metal-insulator-metal stack (amorphous Al2O3, TaN(001) electrodes, O excess of 4.8 atoms/nm²), mean line of the regular Al atoms 3 to 5.5 Å from the metal in the amorphous Al2O3 in a stack
functional: LAK ΔSCF on r2SCAN geometries
remark: one small model of the interface; the stack has a lower, rebuilt form; the oxide's binding energies are probably too high
core-level Al 2p binding energy (from the Fermi level, calibrated to one measured line): 75.50 eV

Ga5Ni in I4/mcm, r2SCAN-relaxed structure
functional: LAK + Boltzmann transport with a constant relaxation time
remark: the same calculation in r2SCAN missed its lab check on Hall coefficients for a constant mean free path; the mean Hall coefficient's sign depends on the scattering that is assumed; so anisotropic that a polycrystal's value can lie far from the mean
ordinary weak-field Hall coefficient at 295 K (negative if electron-like) (field along a): 3.97 ×10⁻¹⁰ m³/C
ordinary weak-field Hall coefficient at 295 K (negative if electron-like) (field along c): 2.35 ×10⁻¹⁰ m³/C
ordinary weak-field Hall coefficient at 295 K (negative if electron-like) (averaged over directions): 3.43 ×10⁻¹⁰ m³/C

4H-SiC in P63mc, As on Si's site, in its lowest form at each charge
functional: r²SCAN
remark: not checked against measurements
lowest principal value of the elastic dipole (positive if it expands the crystal) (charge +1, Fermi level at the valence band top): 0.3 eV
middle principal value of the elastic dipole (positive if it expands the crystal) (charge +1, Fermi level at the valence band top): 4.4 eV
highest principal value of the elastic dipole (positive if it expands the crystal) (charge +1, Fermi level at the valence band top): 4.4 eV

a Si dangling bond (backed by two O and one Si) with added F near the interface of SiO2 on Si(110), 1.4 Å into the amorphous SiO2 from interface 1
functional: HISS
remark: one site in one model; the site was built around H, so may be tight; a lower structure may be missing; not checked against measurements
binding energy (positive if bound) relative to a free F atom (charge 0 before and after): 6.69 eV
binding energy (positive if bound) relative to a free F atom (Fermi level at the VBM of Si): 5.92 eV
binding energy (positive if bound) relative to a free F atom (Fermi level at mid-gap of Si): 6.62 eV
binding energy (positive if bound) relative to a free F atom (Fermi level at the CBM of Si): 6.69 eV

H-transfer step from adsorbed CH2CCH to the Cu(111) surface, CH2CCH* → CHCCH* + H*
functional: r2SCAN+rVV10//rev-vdW-DF2
remark: not checked against measurements
reaction energy (each species adsorbed separately): 0.45 eV

Pt cluster with 6 atoms on Ir(111), lowest-energy structure lying parallel to the surface
functional: r2SCAN+rVV10
shortest Pt-Pt distance within the cluster: 2.65 Å
shortest distance to a surface Ir atom: 2.60 Å
net Bader charge on the cluster: -0.70 e
net Hirshfeld spin moment on the cluster: 0.0 μB
adhesion energy against the free cluster frozen in this shape (positive if bound): 15.98 eV

aqueous reaction H3PO4 + [Si(O)(OH)2(OSiH3)]⁻ → [Si(O)(OH)2(OP(O)(OH)2)]⁻ + SiH3(OH), 1 M in pure H2O, no dissociation, no explicit solvent waters
functional: ωB97M-V/SMD//B3LYP-D4
remark: checked against only a few measurements
Gibbs energy of reaction at 25 °C: -71.9 kJ/mol
electronic energy of reaction: -77.3 kJ/mol

F atom elimination from IrFCl3 upon gas-phase electron capture to leave the IrCl3⁻ anion
functional: r2SCAN-D4//ωB97X-D3(BJ)
remark: not checked against measurements; a ground state's spin is unsure
thermochemical threshold energy at 0 K: 0.48 eV

β-Si3N4(0001) with 6.0 F and 6.0 NH per nm², surface F atom (bonded to Al of the adsorbate; accepting an H bond from N; 0.8 Å above the adsorbate-free surface's top heavy atom) beside reacted AlMe3 (split into C2H6AlF (with F from the slab, with no bond to the surface) and CH3 (on Si)), areal coverage of 0.67 per square nanometer
functional: r2SCAN on r2SCAN+rVV10 geometries
remark: other products may be lower
Bader charge of F (ground state): -0.87 e
Bader charge of F (with the core hole, counting its charge): -0.04 e

HCHO* → HCO* + H* on C49 TiSi2(021) (Si-terminated, a < c < b setting)
functional: harmonic transition-state theory on RPBE//rev-vdW-DF2
remark: the surface itself rearranges
log10 of the forward rate constant in s⁻¹ (200 °C): 2.6
log10 of the forward rate constant in s⁻¹ (300 °C): 4.4
log10 of the forward rate constant in s⁻¹ (400 °C): 5.7

Ta(NtBu)(NEt2)3 adsorbed on TiN(111), with a full layer of O in the places of the next N, and H on one O in three, molecular adsorption, coverage 0.62 nm⁻²
functional: r2SCAN+rVV10
remark: an idealized termination; at best metastable, as a reacted form is lower in r2SCAN+rVV10
shortest hydrogen bond (O-H···N, from the surface's H to the acceptor): 1.65 Å
largest change in Ta-N bond length on adsorption: 0.082 Å
largest change in C-N bond length on adsorption: 0.027 Å

the gas-phase reaction Pt(MeCp)Me3 + NH3 → PtMe3(NH2) + MeCpH
functional: ωB97M(2)//PBE0-D3(BJ)
remark: not checked against measurements; the saddle lies below the separated products; the barrier from the reactants' complex may be much higher
activation enthalpy at 298 K (one step, from separated reactants): 124.7 kJ/mol

Ruddlesden-Popper Sr2ZrO4, stress-free, space group P42/ncm, the ideal Ruddlesden-Popper cell's axes a ≤ b
functional: r2SCAN+rVV10
remark: this method missed its lab check
soft-mode frequency along a: 144 cm-1
soft-mode frequency along b: 144 cm-1
soft-mode frequency along c: 177 cm-1
soft-mode share of the ionic permittivity along a: 0.22
soft-mode share of the ionic permittivity along b: 0.22
soft-mode share of the ionic permittivity along c: 0.29

Nb(110) with its terrace covered by 3.3 Cl per nm², etch step *NbCl2 + *Cl → NbCl3(g) (the Nb is an adatom, and takes Cl from the terrace), 1.23 nm² supercell
functional: rev-vdW-DF2//r2SCAN+rVV10
remark: not checked against measurements; the open-shell product is less sure
reaction energy (to the separated products): 5.31 eV
desorption energy of the gaseous product: 4.86 eV
desorption energy of the gaseous product (from its lowest adsorbed form found): 5.08 eV

Mn–Hg pair (neutral atoms, isolated), pair energy minus the sum of the isolated-atom energies, lowest state found
functional: scalar-relativistic LDA
remark: not checked against measurements
interaction energy (1.3 Å apart): 48.00 eV
interaction energy (1.4 Å apart): 32.35 eV
interaction energy (1.5 Å apart): 21.68 eV
interaction energy (1.6 Å apart): 14.42 eV
interaction energy (1.8 Å apart): 6.031 eV
interaction energy (2 Å apart): 2.269 eV

AlN(0001) with OH (θ = 3/4) and H2O (θ = 1/4) coadsorbed on separate top-layer Al atoms, surface O atom (bonded to H and Al; accepting an H bond from O, donating an H bond to Cl; 0.1 Å below the adsorbate-free surface's top heavy atom) beside reacted HfCl4 (split into Cl3Hf (on O) and Cl (with no bond to the surface)), areal coverage of 1.00 per square nanometer
functional: r2SCAN on r2SCAN+rVV10 geometries
remark: the slab has an unscreened polarization field; the surface is metastable, as it has a lower form; other products may be lower
Bader charge of O (ground state): -1.48 e
Bader charge of O (with the core hole, counting its charge): -0.87 e

a-InGaZnO4 cooled at a rate of 270 × 10¹² K/s, Ga atom (bonded to 4 O; 2.54 Å from the defect) at interstitial H (charge -1; as H on metal; nearest metals Zn at 1.7 Å, In at 1.8 Å, Ga at 2.5 Å, Zn at 3.3 Å and Zn at 3.3 Å)
functional: r²SCAN
remark: not checked against measurements; a learned potential made the glass; usually not the lowest form at this charge; without the cell's charged background, about 0.2 eV higher per unit of positive charge; with the core hole its sign may differ
initial-state Ga 1s binding-energy shift (relative to its element's mean in the defect-free film): -0.16 eV
initial-state Ga 1s binding-energy shift (relative to the same atom without the defect): 0.04 eV

vacancy-compensated Ca-doped Pca2₁ ZrO2, Ca on 3.12% of cation sites and vacancies on 1.56% of O sites, ε = -1% (biaxial), (111) film, Zr31CaO63 SQS supercell, uniform P reversal, oxygen moving across the cation planes via a Pbcm structure
functional: PBEsol
remark: not checked against measurements
switching barrier: 131.8 meV per formula unit
energy of the reversed state relative to the start, with the dopants left in place: 0.2 meV per formula unit
spontaneous polarization (half the charge switched along c): 64.3 μC/cm²

TaAs in I41md, unsupported (112) film with a thickness of 0.45 nm, made, asymmetric slab of 4 atomic layers, Ta-terminated top surface
functional: r²SCAN
remark: this method missed its lab check on elements' work functions; counted from a Fermi level inside its gap
work function (mean of the top and bottom faces): 4.51 eV

gas-phase oxidative addition of HCl to IrCl(CO)3 to form IrHCl2(CO)3
functional: r2SCAN-D4//ωB97X-D3(BJ)
remark: the same calculation in ωB97M-V missed its lab check on activation energies
activation enthalpy at 298 K (from separated reactants, singlet path): 63.0 kJ/mol

Na adatom on freestanding h-BN monolayer with a B vacancy, biaxially stretched by 2%, initial adsorption site, periodic layer of 71 atoms per supercell
functional: r2SCAN+rVV10
highest filled level relative to the vacuum (on the atom's side): -5.39 eV
lowest empty level relative to the vacuum (on the atom's side): -3.71 eV

an isolated pair of neutral Rh and Hg atoms, lowest electronic state found, spin-unrestricted
functional: scalar-relativistic PBE0
remark: unlike r2SCAN's
net number of unpaired spins (0.45 Å apart): 3
net number of unpaired spins (1.1 Å apart): 3
net number of unpaired spins (2.6 Å apart): 1

Mn at the Cu/β-Si3N4 coincidence phase boundary, (111) plane of Cu against (0001) plane of β-Si3N4, solute coverage 1 atom per 0.50 nm², 9:1 coincidence cell, 0° rotation, Si3N4 strained -0.3% and -0.3%
functional: r²SCAN
remark: this method missed its lab check; an idealized interface, with no sites tried inside the Si3N4; the conductor would break within itself first; the fracture surfaces are metastable
Rice-Wang change in the work of separation per solute atom (negative if embrittling) (solute on the Cu fracture surface): 0.23 eV
change in the work of separation per area (solute on the Cu fracture surface): 0.07 J/m²

zinc blende Ge0.5Si0.5, Sn incorporated on the Ge sublattice, modeled as ordered, uncharged defects at 1E20/cm³
functional: PBEsol (partly with r2SCAN force constants) + T-matrix and Boltzmann transport
remark: the same calculation in r2SCAN missed its lab check; the real, disordered material conducts heat much less well
lattice thermal conductivity at 300 K (with only the defect's mass change): 74.1 W/(m K)
lattice thermal conductivity at 300 K (with only the defect's force-constant change): 97.4 W/(m K)